When the tin silicide SnSi4 (Imma, orthorhombic) is calculated with r²SCAN, the transverse acoustic velocity v_T in polycrystalline form is 3.846 km s⁻¹ and the Debye temperature derived from elastic moduli is 449.3 K. We ran r²SCAN on the calcium chromium molybdenum oxide Ca2CrMoO8 (I-4m2, tetragonal) and found that its transverse acoustic velocity v_T in polycrystalline form is 2.982 km s⁻¹ and its Debye temperature derived from elastic moduli is 409.5 K.